Q: What does HISS give for C9H10As2 (P21, no. 4)?
A: The calculated smallest valence-to-conduction band gap at the same k-point is 4.585 eV and the hole effective mass (harmonic mean over directions) is 4.581 m0.

Q: What does DFT-LDA give for C3H9IGe (P21/m) (on the lattice of C3H9ISn)?
A: The calculated smallest valence-to-conduction band gap at the same k-point is 3.852 eV.